{"formula": "In2HfSe3", "sg": "P21/m", "case": "2D form, 1-layer-thick film", "xc": "r²SCAN+rVV10", "valence band maximum below the vacuum level [eV]": 4.38}